Simulation summary

[DFT (r2SCAN)] Cd2HgZnTe4 (space group P3m1), P3m1 order with 30% unlike pairs: formation enthalpy = -0.45 eV per atom